Computed values

Calculations on the band of the scissor of CH2 bonded to C and Ru (mixed with the C-C stretch of CH2 bonded to C and Ru; antisymmetric deformation of CH3 bonded to C; 2 modes per cell) at the reacting site after the step O-H* + Ru(EtCp)(dmpd) → O-Ru(dmpd)* + EtCpH (dmpd = 2,4-dimethylpentadienyl) on Q³ α-cristobalite SiO₂(101) surface (4.9 SiOH nm⁻²) (supercell cross-section 1.6 nm²) with PBEsol (remark: not checked against measurements; the product may have lower forms) yield an absolute IR intensity A per cell (E-field perpendicular to the surface) of 0.2 km/mol.